First-principles data

The band of the skeletal bend at N bonded to two C, Hf and Zn (mixed with the skeletal bend at Hf bonded to three N and O; Zn-N stretch of N bonded to two C, Hf and Zn; one mode per cell) at the reacting site after the step Zn-O-H* + Hf(NMe2)4 → Zn-O-Hf(NMe2)3* + HNMe2 (earlier: ZnMe2 binds at O-H and loses Me as CH4, then H2O replaces the grafted group's Me with OH, releasing CH4) on SiO2(101) (α-cristobalite, 4.9 single silanols/nm²) (slab model with a cell area of 1.6 nm²) was studied in r2SCAN+rVV10 (remark: such values missed their lab check in r2SCAN+rVV10; the product may have lower forms), where its ω_harm equals 379 cm⁻¹ and its harmonic wavenumber after deuteration (H → D) equals 347 cm⁻¹.